| formula | symmetry | system | theory | remark | ΔEf [eV/atom] |
|---|---|---|---|---|---|
| WMoGe4 | Cmmm | - | vdW-DF3-opt2 | doubtful: it includes the strain energy of another functional's geometry | -0.05 |
| orthorhombic Ga2 S3 | Cmc21 | sheet, 1 layer | PET-OMAD-S+D3(BJ) (machine-learned potential) | - | -0.69 |
| orthorhombic ordered Cs0.5Li0.5CuBr2 | I222 | - | PET-OMat-S+D3(BJ) (machine-learned potential) | - | -1.12 |
| monoclinic Ba1 P2 Sb1 | C2/m | - | RPA@r²SCAN | - | -0.70 |
| monoclinic Cu5 Ni6 Ta1 | P2/m | - | r²SCAN | - | -0.03 |
| orthorhombic ordered BaCuP0.5Sb0.25As0.25 | Imm2 | - | AM05 | doubtful: it includes the strain energy of another functional's geometry | -0.70 |
| Al3Sc6In2GaN12 | P-1 | - | r²SCAN | - | -1.38 |
| Y3NiLiCuAl3 | P-62c | - | PET-OMat-S (machine-learned potential) | - | -0.41 |
| tetragonal Mo1 N1 Ta1 | P4/nmm | - | HSE | doubtful: it includes the strain energy of another functional's geometry | -0.86 |
| Sr4Ru2CoNiSi4 | I-42m | - | r²SCAN-L | - | -0.52 |
| orthorhombic Al1 Co3 Ga2 Mn3 Ta3 | Imm2 | - | HSE | doubtful: it includes the strain energy of another functional's geometry | 0.05 |
| monoclinic C2 Sc3 Y3 | C2 | - | GGA-PBEsol | doubtful: it relaxed to a cell whose proportions differ from the given one's by over 8% | -0.24 |